DFT results

compound	symmetry	system	theory	remark	result
Al1 Ta1	P4/mmm	-	SevenNet-0 (machine-learned potential)	-	shear modulus (Hill average) 35.09 GPa; Young's modulus (Hill average) 98.99 GPa; elastic constant C11 209.1 GPa; elastic constant C12 172.7 GPa; elastic constant C13 173.3 GPa; elastic constant C33 202.5 GPa
MnI2	-	sheet	PBEsol	-	ionization energy 5.35 eV
Ge1 P2 Yb1	P3m1	at 4 GPa	RPBE	-	density of states within about 0.2 eV of the Fermi level 0.813 states/eV per atom; mean Fermi velocity 2.698 10⁵ m/s
Ge1 Hf5 N8	Pm	-	PBE	doubtful: it includes the strain energy of another functional's geometry	formation energy -1.23 eV/atom
hcp lithium metal	-	+2% uniaxial strain along [11-20], other dimensions held	optB88-vdW	-	lowest optical phonon at the zone centre (negative if imaginary) 129.3 cm⁻¹
TiSTe	-	sheet	PBEsol	-	lattice constant a 3.413 Å; lattice constant b 6.087 Å; mean distance to the nearest neighbour 2.516 Å; height between the outermost atoms 3.770 Å; shortest distance from Ti to its first shell of neighbours 2.403 Å; longest distance from Ti to its first shell of neighbours 2.406 Å
ordered InP0.25As0.75	Pmm2	+3.6% biaxial strain in the (001) plane	LDA	-	lowest optical phonon at the zone centre (negative if imaginary) 51.51 cm⁻¹
Cu2 Th1	P6/mmm	-	r2SCAN	without LO-TO splitting	highest zone-center phonon frequency 191 cm-1